Relaxed structures from a DFT study of Mo on Rh's site at the antiphase boundary on (110) in RhAl (Pm-3m)

They can include metastable forms and reference structures, such as a clean host or a free molecule. Learned potentials proposed many of the starting structures, and made any amorphous part.

A guest at one site (Al66MoRh65), relaxed in r2SCAN:
132
Lattice="0 8.4251 0 -8.9361 0 0 -1.4894 0.828 23.3657" pbc="T T T"
Rh -8.934 1.673 0.918
Rh -5.955 1.673 0.917
Rh -2.976 1.673 0.918
Al -7.444 3.779 0.92
Al -4.466 3.779 0.92
Al -1.486 3.779 0.919
Rh -8.933 5.886 0.919
Rh -5.955 5.886 0.919
Rh -2.976 5.885 0.916
Al -7.444 7.991 0.922
Al -4.465 7.991 0.922
Al -1.487 7.991 0.922
Al -7.445 1.678 3.029
Al -4.466 1.676 3.029
Al -1.487 1.676 3.028
Rh -8.934 3.785 3.016
Rh -5.955 3.785 3.016
Rh -2.976 3.785 3.013
Al -7.445 5.891 3.031
Al -4.465 5.891 3.029
Al -1.488 5.891 3.029
Rh -8.933 7.998 3.018
Rh -5.956 7.998 3.018
Rh -2.976 7.995 3.017
Rh -8.936 1.683 5.111
Rh -5.955 1.684 5.111
Rh -2.977 1.676 5.11
Al -7.445 3.787 5.134
Al -4.458 3.785 5.129
Al -1.496 3.785 5.129
Rh -8.935 5.895 5.115
Rh -5.956 5.895 5.115
Rh -2.977 5.896 5.116
Al -7.445 8.002 5.143
Al -4.469 7.999 5.14
Al -1.486 7.999 5.141
Rh -8.946 3.77 7.188
Rh -5.946 3.771 7.188
Rh -2.978 3.775 7.198
Rh -8.939 8.01 7.208
Rh -5.952 8.01 7.207
Rh -2.977 7.994 7.204
Al -7.444 1.67 7.258
Al -4.459 1.674 7.264
Al -1.495 1.674 7.264
Al -7.445 5.9 7.26
Al -4.462 5.887 7.263
Al -1.491 5.886 7.262
Rh -2.976 1.599 9.303
Al -7.445 3.836 9.259
Rh -8.949 5.845 9.286
Rh -5.939 5.844 9.287
Rh -2.975 5.794 9.299
Rh -8.893 1.637 9.358
Rh -5.994 1.634 9.356
Al -4.471 3.728 9.39
Al -1.484 3.729 9.39
Al -7.445 7.937 9.407
Al -4.451 7.933 9.384
Al -1.504 7.933 9.384
Mo -7.446 2.421 11.501
Al -2.974 0.45 11.618
Al -2.974 4.629 11.608
Al -8.906 4.665 11.591
Al -5.978 4.663 11.592
Rh -4.5 2.564 11.692
Rh -1.45 2.564 11.692
Rh -7.443 6.787 11.702
Rh -4.451 6.757 11.698
Rh -1.502 6.757 11.699
Al -9.017 8.785 11.662
Al -5.868 8.786 11.662
Al -2.976 2.488 13.714
Al -8.931 6.696 13.732
Al -5.955 6.696 13.731
Al -2.975 6.692 13.736
Al -8.94 2.486 13.758
Al -5.944 2.486 13.759
Rh -7.442 4.569 13.778
Rh -4.461 4.587 13.788
Rh -1.486 4.586 13.788
Rh -7.442 8.826 13.803
Rh -4.449 8.804 13.813
Rh -1.498 8.805 13.813
Rh -7.442 2.479 15.893
Rh -4.46 2.482 15.888
Rh -1.487 2.482 15.888
Al -8.929 4.587 15.851
Al -5.956 4.587 15.851
Al -2.974 4.587 15.852
Rh -7.442 6.692 15.874
Rh -4.466 6.688 15.88
Rh -1.483 6.688 15.88
Al -8.931 8.799 15.861
Al -5.953 8.799 15.861
Al -2.974 8.799 15.872
Al -8.933 2.485 17.969
Al -5.952 2.484 17.968
Al -2.975 2.485 17.971
Rh -7.443 4.591 17.977
Rh -4.464 4.59 17.98
Rh -1.485 4.59 17.979
Al -8.931 6.695 17.966
Al -5.955 6.695 17.966
Al -2.975 6.694 17.966
Rh -7.443 8.8 17.981
Rh -4.464 8.8 17.982
Rh -1.485 8.8 17.982
Rh -7.443 2.488 20.079
Rh -4.465 2.488 20.079
Rh -1.486 2.488 20.078
Al -8.933 4.595 20.074
Al -5.954 4.595 20.074
Al -2.975 4.595 20.075
Rh -7.443 6.7 20.079
Rh -4.465 6.701 20.079
Rh -1.486 6.7 20.078
Al -8.932 8.807 20.077
Al -5.955 8.807 20.077
Al -2.975 8.807 20.077
Al -8.933 2.495 22.181
Al -5.955 2.495 22.181
Al -2.976 2.494 22.181
Rh -7.444 4.601 22.181
Rh -4.465 4.6 22.18
Rh -1.486 4.601 22.18
Al -8.933 6.707 22.181
Al -5.955 6.707 22.181
Al -2.975 6.707 22.181
Rh -7.444 8.813 22.182
Rh -4.465 8.814 22.181
Rh -1.486 8.813 22.181

A guest at one site (Al66MoRh65, net moment 1.7 μB), relaxed in r2SCAN:
132
Lattice="0 8.4251 0 -8.9361 0 0 -1.4894 0.828 23.3657" pbc="T T T"
Rh -8.933 1.665 0.919
Rh -5.955 1.665 0.92
Rh -2.976 1.665 0.919
Al -7.444 3.771 0.923
Al -4.465 3.771 0.923
Al -1.486 3.771 0.923
Rh -8.933 5.878 0.919
Rh -5.954 5.879 0.92
Rh -2.976 5.878 0.92
Al -7.444 7.984 0.923
Al -4.465 7.984 0.923
Al -1.486 7.984 0.923
Al -7.444 1.667 3.03
Al -4.465 1.667 3.03
Al -1.486 1.667 3.03
Rh -8.933 3.775 3.015
Rh -5.954 3.775 3.016
Rh -2.976 3.774 3.015
Al -7.444 5.879 3.031
Al -4.466 5.879 3.031
Al -1.486 5.88 3.031
Rh -8.934 7.986 3.016
Rh -5.955 7.987 3.016
Rh -2.976 7.987 3.016
Rh -8.934 1.668 5.108
Rh -5.955 1.668 5.108
Rh -2.976 1.668 5.111
Al -7.444 3.773 5.139
Al -4.465 3.773 5.138
Al -1.487 3.773 5.137
Rh -8.933 5.88 5.111
Rh -5.956 5.881 5.111
Rh -2.976 5.88 5.11
Al -7.444 7.985 5.138
Al -4.466 7.984 5.138
Al -1.486 7.985 5.138
Rh -8.935 3.764 7.192
Rh -5.953 3.765 7.192
Rh -2.976 3.766 7.194
Rh -8.933 7.978 7.191
Rh -5.955 7.978 7.192
Rh -2.976 7.975 7.194
Al -7.443 1.659 7.257
Al -4.461 1.657 7.261
Al -1.49 1.657 7.261
Al -7.444 5.87 7.268
Al -4.465 5.87 7.263
Al -1.486 5.871 7.263
Rh -8.934 1.592 9.283
Rh -5.951 1.592 9.282
Rh -2.974 1.584 9.298
Rh -8.941 5.805 9.298
Rh -5.945 5.804 9.298
Rh -2.974 5.799 9.297
Al -7.444 3.721 9.372
Al -4.466 3.709 9.378
Al -1.487 3.71 9.378
Al -7.444 7.916 9.379
Al -4.462 7.922 9.376
Al -1.491 7.922 9.376
Al -8.96 0.496 11.555
Al -5.928 0.496 11.557
Al -2.975 0.467 11.618
Al -8.93 4.681 11.6
Al -5.956 4.681 11.601
Al -2.976 4.694 11.608
Rh -7.445 2.611 11.671
Rh -4.452 2.602 11.676
Rh -1.501 2.604 11.676
Rh -7.444 6.807 11.7
Rh -4.473 6.805 11.686
Rh -1.48 6.805 11.686
Al -8.95 2.528 13.712
Al -5.939 2.527 13.712
Al -2.976 2.492 13.725
Al -2.976 6.732 13.726
Mo -7.445 8.798 13.739
Rh -7.444 4.614 13.793
Rh -4.457 4.608 13.797
Rh -1.495 4.608 13.798
Al -8.969 6.678 13.75
Al -5.919 6.679 13.751
Rh -4.458 8.825 13.796
Rh -1.493 8.826 13.795
Al -2.976 8.808 15.849
Rh -7.444 2.488 15.888
Rh -4.461 2.49 15.888
Rh -1.489 2.49 15.888
Al -8.927 4.593 15.863
Al -5.96 4.592 15.863
Al -2.975 4.592 15.861
Rh -7.443 6.683 15.91
Rh -4.454 6.694 15.897
Rh -1.496 6.694 15.897
Al -8.947 8.799 15.881
Al -5.94 8.799 15.881
Al -8.929 2.487 17.966
Al -5.958 2.487 17.966
Al -2.975 2.486 17.967
Rh -7.443 4.589 18
Rh -4.465 4.589 17.988
Rh -1.486 4.589 17.988
Al -8.931 6.695 17.971
Al -5.956 6.696 17.971
Al -2.975 6.697 17.975
Rh -7.443 8.804 17.995
Rh -4.463 8.805 17.988
Rh -1.488 8.805 17.988
Rh -7.443 2.486 20.087
Rh -4.465 2.487 20.083
Rh -1.486 2.487 20.083
Al -8.933 4.593 20.081
Al -5.954 4.593 20.081
Al -2.976 4.592 20.078
Rh -7.444 6.699 20.088
Rh -4.465 6.699 20.084
Rh -1.486 6.699 20.085
Al -8.933 8.806 20.08
Al -5.954 8.806 20.079
Al -2.976 8.807 20.081
Al -8.933 2.49 22.184
Al -5.955 2.49 22.184
Al -2.976 2.49 22.183
Rh -7.444 4.596 22.187
Rh -4.465 4.596 22.185
Rh -1.487 4.596 22.185
Al -8.933 6.703 22.185
Al -5.955 6.703 22.185
Al -2.976 6.702 22.184
Rh -7.444 8.809 22.185
Rh -4.465 8.809 22.185
Rh -1.486 8.809 22.185

A guest at one site (Al66MoRh65), relaxed in r2SCAN:
132
Lattice="0 8.4251 0 -8.9361 0 0 -1.4894 0.828 23.3657" pbc="T T T"
Rh -8.934 1.667 0.921
Rh -5.954 1.667 0.923
Rh -2.975 1.667 0.921
Al -7.444 3.772 0.926
Al -4.465 3.772 0.925
Al -1.486 3.772 0.924
Rh -8.934 5.88 0.922
Rh -5.954 5.88 0.927
Rh -2.975 5.88 0.923
Al -7.444 7.986 0.926
Al -4.465 7.986 0.925
Al -1.486 7.986 0.924
Al -7.444 1.666 3.033
Al -4.466 1.666 3.033
Al -1.487 1.666 3.032
Rh -8.934 3.773 3.018
Rh -5.955 3.772 3.02
Rh -2.976 3.773 3.018
Al -7.444 5.878 3.033
Al -4.466 5.878 3.034
Al -1.486 5.878 3.034
Rh -8.934 7.986 3.018
Rh -5.955 7.986 3.02
Rh -2.976 7.985 3.019
Rh -8.935 1.663 5.112
Rh -5.955 1.663 5.113
Rh -2.977 1.664 5.113
Al -7.444 3.768 5.142
Al -4.466 3.768 5.142
Al -1.487 3.768 5.142
Rh -8.934 5.877 5.113
Rh -5.955 5.877 5.113
Rh -2.977 5.876 5.113
Al -7.444 7.981 5.141
Al -4.465 7.981 5.142
Al -1.487 7.981 5.141
Rh -8.934 3.757 7.195
Rh -5.955 3.757 7.195
Rh -2.976 3.756 7.199
Rh -8.934 7.97 7.195
Rh -5.955 7.97 7.195
Rh -2.976 7.971 7.197
Al -7.444 1.651 7.265
Al -4.464 1.65 7.269
Al -1.488 1.651 7.268
Al -7.444 5.862 7.267
Al -4.463 5.863 7.265
Al -1.488 5.863 7.265
Rh -8.934 1.576 9.294
Rh -5.954 1.577 9.294
Rh -2.975 1.575 9.304
Rh -8.939 5.784 9.293
Rh -5.948 5.784 9.292
Rh -2.975 5.786 9.298
Al -7.444 3.7 9.384
Al -4.466 3.696 9.388
Al -1.487 3.696 9.388
Al -7.445 7.91 9.373
Al -4.467 7.911 9.383
Al -1.487 7.911 9.384
Al -8.928 0.46 11.602
Al -5.96 0.46 11.601
Al -2.976 0.461 11.61
Al -8.931 4.674 11.605
Al -5.956 4.674 11.605
Al -2.976 4.672 11.608
Rh -7.446 6.788 11.647
Rh -7.443 2.584 11.672
Rh -4.466 2.581 11.692
Rh -1.487 2.581 11.69
Rh -4.466 6.795 11.68
Rh -1.488 6.796 11.68
Al -8.932 2.511 13.72
Al -5.958 2.511 13.724
Al -2.976 2.51 13.736
Rh -7.444 4.654 13.746
Al -8.927 6.722 13.711
Al -5.962 6.722 13.71
Al -2.977 6.722 13.724
Rh -7.444 8.792 13.746
Rh -4.46 4.624 13.783
Rh -1.493 4.625 13.782
Rh -4.461 8.819 13.784
Rh -1.492 8.818 13.783
Mo -7.443 2.495 15.865
Rh -4.433 2.495 15.878
Rh -1.517 2.496 15.876
Al -8.927 4.606 15.851
Al -5.959 4.606 15.852
Al -2.975 4.597 15.853
Rh -7.443 6.711 15.876
Rh -4.468 6.709 15.88
Rh -1.482 6.709 15.88
Al -8.931 8.815 15.852
Al -5.956 8.815 15.853
Al -2.975 8.824 15.854
Al -8.926 2.496 17.96
Al -5.958 2.495 17.964
Al -2.975 2.495 17.953
Rh -7.443 4.639 18.026
Rh -4.458 4.607 17.988
Rh -1.49 4.606 17.988
Al -8.926 6.708 17.972
Al -5.959 6.708 17.972
Al -2.974 6.707 17.962
Rh -7.443 8.776 18.024
Rh -4.458 8.805 17.99
Rh -1.491 8.806 17.99
Rh -7.443 2.494 20.098
Rh -4.465 2.494 20.079
Rh -1.484 2.494 20.079
Al -8.93 4.603 20.079
Al -5.956 4.603 20.079
Al -2.974 4.6 20.073
Rh -7.443 6.708 20.119
Rh -4.462 6.706 20.089
Rh -1.487 6.706 20.089
Al -8.93 8.811 20.079
Al -5.956 8.811 20.079
Al -2.974 8.813 20.074
Al -8.932 2.495 22.183
Al -5.954 2.495 22.183
Al -2.975 2.495 22.179
Rh -7.443 4.599 22.195
Rh -4.463 4.6 22.187
Rh -1.487 4.6 22.187
Al -8.933 6.707 22.189
Al -5.953 6.707 22.189
Al -2.975 6.707 22.183
Rh -7.443 8.815 22.196
Rh -4.464 8.814 22.187
Rh -1.487 8.814 22.187

A guest at one site (Al66MoRh65), relaxed in r2SCAN:
132
Lattice="0 8.4251 0 -8.9361 0 0 -1.4894 0.828 23.3657" pbc="T T T"
Rh -8.931 1.667 0.918
Rh -5.955 1.667 0.938
Rh -2.977 1.667 0.917
Al -7.441 3.775 0.927
Al -4.468 3.775 0.927
Al -1.486 3.772 0.922
Rh -8.935 5.879 0.931
Rh -2.973 5.879 0.931
Al -7.441 7.983 0.927
Al -4.468 7.983 0.927
Al -1.486 7.985 0.922
Rh -5.954 5.879 0.961
Al -7.444 1.665 3.035
Al -4.466 1.665 3.035
Al -1.487 1.665 3.03
Rh -8.935 3.771 3.023
Rh -5.955 3.771 3.032
Rh -2.975 3.771 3.023
Al -7.445 5.878 3.042
Al -4.465 5.878 3.041
Al -1.487 5.878 3.036
Rh -8.935 7.987 3.023
Rh -5.955 7.987 3.032
Rh -2.975 7.986 3.023
Rh -8.935 1.663 5.117
Rh -5.956 1.664 5.12
Rh -2.976 1.663 5.117
Al -7.444 3.767 5.146
Al -4.466 3.767 5.146
Al -1.487 3.767 5.144
Rh -8.935 5.876 5.118
Rh -5.955 5.876 5.123
Rh -2.976 5.876 5.119
Al -7.444 7.981 5.146
Al -4.466 7.981 5.146
Al -1.487 7.981 5.144
Rh -8.934 3.757 7.201
Rh -5.955 3.756 7.203
Rh -2.976 3.757 7.201
Rh -8.934 7.97 7.201
Rh -5.955 7.97 7.203
Rh -2.976 7.97 7.201
Al -7.444 1.65 7.272
Al -4.466 1.65 7.271
Al -1.487 1.65 7.27
Al -7.443 5.862 7.272
Al -4.466 5.862 7.272
Al -1.486 5.863 7.272
Rh -8.935 1.575 9.302
Rh -5.952 1.575 9.303
Rh -2.975 1.575 9.301
Rh -8.932 5.788 9.302
Rh -5.953 5.788 9.303
Rh -2.975 5.788 9.302
Al -7.444 3.697 9.386
Al -4.466 3.697 9.387
Al -1.487 3.698 9.387
Al -7.444 7.912 9.386
Al -4.465 7.911 9.387
Al -1.487 7.91 9.387
Al -8.932 0.462 11.605
Al -5.954 0.462 11.605
Al -2.976 0.463 11.606
Al -8.932 4.673 11.605
Al -5.955 4.673 11.605
Al -2.976 4.674 11.607
Rh -7.444 2.582 11.684
Rh -4.465 2.584 11.69
Rh -1.489 2.585 11.689
Rh -7.446 6.796 11.681
Rh -4.464 6.797 11.687
Rh -1.489 6.797 11.688
Al -8.933 2.51 13.721
Al -5.955 2.51 13.721
Al -2.976 2.51 13.727
Al -8.933 6.722 13.716
Al -5.956 6.722 13.715
Al -2.976 6.723 13.722
Rh -7.443 4.612 13.778
Rh -4.464 4.614 13.789
Rh -1.487 4.614 13.789
Rh -7.444 8.831 13.778
Rh -4.463 8.829 13.789
Rh -1.487 8.829 13.788
Al -8.929 4.607 15.846
Al -5.958 4.607 15.846
Rh -7.443 6.709 15.835
Al -8.929 8.815 15.846
Al -5.958 8.815 15.846
Rh -7.443 2.497 15.86
Rh -4.466 2.497 15.881
Rh -1.483 2.497 15.88
Al -2.975 4.604 15.852
Rh -4.462 6.709 15.867
Rh -1.489 6.709 15.868
Al -2.975 8.818 15.851
Rh -7.443 4.64 17.926
Al -8.926 6.707 17.949
Al -5.96 6.707 17.949
Rh -7.443 8.772 17.927
Al -8.925 2.494 17.967
Al -5.963 2.495 17.97
Al -2.975 2.495 17.972
Rh -4.46 4.609 17.967
Rh -1.491 4.609 17.967
Al -2.976 6.707 17.961
Rh -4.459 8.804 17.967
Rh -1.491 8.803 17.967
Mo -7.443 2.494 20.077
Rh -4.427 2.493 20.077
Rh -1.523 2.493 20.075
Al -8.925 4.595 20.072
Al -5.962 4.595 20.073
Al -2.975 4.594 20.072
Rh -7.443 6.706 20.076
Rh -4.469 6.706 20.077
Rh -1.481 6.706 20.076
Al -8.925 8.818 20.072
Al -5.962 8.818 20.073
Al -2.975 8.819 20.072
Al -8.924 2.494 22.172
Al -5.961 2.494 22.175
Al -2.975 2.494 22.17
Rh -7.444 4.644 22.231
Rh -4.459 4.609 22.191
Rh -1.491 4.609 22.192
Al -8.928 6.707 22.191
Al -5.959 6.707 22.191
Al -2.975 6.707 22.18
Rh -7.444 8.771 22.231
Rh -4.459 8.804 22.191
Rh -1.491 8.805 22.191

A guest at one site (Al66MoRh65), relaxed in r2SCAN:
132
Lattice="0 8.4251 0 -8.9361 0 0 -1.4894 0.828 23.3657" pbc="T T T"
Rh -8.939 1.675 0.929
Rh -2.97 1.676 0.929
Al -7.438 3.773 0.934
Al -4.471 3.773 0.934
Al -1.486 3.773 0.923
Rh -8.938 5.871 0.929
Rh -2.97 5.87 0.929
Al -7.435 7.985 0.914
Al -4.473 7.986 0.917
Al -1.486 7.985 0.911
Rh -5.955 1.709 0.968
Rh -5.955 5.838 0.969
Al -7.441 1.668 3.038
Al -4.468 1.668 3.038
Al -1.487 1.665 3.033
Rh -8.936 3.773 3.03
Rh -2.973 3.773 3.029
Al -7.441 5.876 3.038
Al -4.469 5.876 3.038
Al -1.486 5.879 3.033
Rh -8.932 7.985 3.016
Rh -5.955 7.986 3.037
Rh -2.978 7.985 3.016
Rh -5.955 3.773 3.061
Rh -8.935 1.662 5.12
Rh -5.955 1.661 5.13
Rh -2.976 1.662 5.12
Al -1.487 3.768 5.146
Rh -8.935 5.877 5.12
Rh -5.955 5.878 5.13
Rh -2.976 5.877 5.12
Al -7.444 7.98 5.146
Al -4.466 7.98 5.146
Al -1.487 7.98 5.14
Al -7.444 3.768 5.152
Al -4.465 3.768 5.151
Rh -8.934 3.757 7.204
Rh -5.955 3.757 7.209
Rh -2.976 3.757 7.204
Rh -8.935 7.97 7.202
Rh -5.955 7.97 7.206
Rh -2.975 7.97 7.203
Al -7.443 1.649 7.274
Al -4.466 1.649 7.274
Al -1.487 1.65 7.272
Al -7.443 5.864 7.274
Al -4.466 5.864 7.274
Al -1.486 5.863 7.271
Rh -8.933 1.576 9.304
Rh -5.953 1.576 9.307
Rh -2.975 1.575 9.304
Rh -8.933 5.789 9.304
Rh -5.953 5.789 9.307
Rh -2.974 5.788 9.304
Al -7.444 3.699 9.388
Al -4.466 3.698 9.388
Al -1.487 3.698 9.388
Al -7.444 7.911 9.387
Al -4.466 7.911 9.388
Al -1.486 7.91 9.388
Al -8.932 0.462 11.607
Al -5.955 0.461 11.607
Al -2.976 0.462 11.607
Al -8.932 4.674 11.606
Al -5.954 4.674 11.607
Al -2.975 4.675 11.606
Rh -7.445 2.583 11.688
Rh -4.465 2.584 11.691
Rh -1.488 2.585 11.691
Rh -7.445 6.796 11.687
Rh -4.465 6.797 11.691
Rh -1.487 6.797 11.691
Al -8.933 2.509 13.721
Al -5.955 2.509 13.72
Al -2.976 2.509 13.723
Al -8.932 6.723 13.721
Al -5.955 6.723 13.72
Al -2.976 6.723 13.723
Rh -7.443 4.615 13.786
Rh -4.464 4.615 13.791
Rh -1.487 4.615 13.79
Rh -7.443 8.827 13.788
Rh -4.463 8.827 13.792
Rh -1.487 8.828 13.792
Al -8.933 4.605 15.843
Al -5.954 4.604 15.843
Al -2.975 4.605 15.849
Al -8.932 8.817 15.849
Al -5.954 8.817 15.849
Rh -7.443 2.494 15.864
Rh -4.463 2.495 15.875
Rh -1.487 2.495 15.875
Rh -7.443 6.711 15.865
Rh -4.463 6.71 15.875
Rh -1.486 6.71 15.875
Al -2.975 8.817 15.854
Rh -7.444 4.6 17.934
Al -8.93 2.497 17.957
Al -5.957 2.497 17.957
Al -2.976 2.494 17.962
Rh -4.462 4.6 17.965
Rh -1.489 4.599 17.965
Al -8.93 6.704 17.957
Al -5.957 6.704 17.957
Al -2.975 6.707 17.962
Rh -7.443 8.812 17.958
Rh -4.467 8.812 17.978
Rh -1.484 8.812 17.978
Rh -7.444 2.534 20.026
Rh -7.443 6.664 20.026
Rh -4.46 2.502 20.066
Rh -1.492 2.502 20.066
Al -8.927 4.6 20.061
Al -5.96 4.599 20.061
Al -2.976 4.6 20.072
Rh -4.46 6.697 20.065
Rh -1.492 6.696 20.065
Al -8.925 8.812 20.078
Al -5.963 8.812 20.081
Al -2.976 8.812 20.083
Al -8.925 2.488 22.18
Al -5.962 2.488 22.181
Al -2.976 2.488 22.18
Rh -7.444 4.6 22.18
Rh -4.47 4.6 22.18
Rh -1.482 4.6 22.18
Al -8.925 6.712 22.18
Al -5.962 6.712 22.18
Al -2.976 6.713 22.18
Mo -7.444 8.813 22.18
Rh -4.427 8.813 22.181
Rh -1.524 8.813 22.179
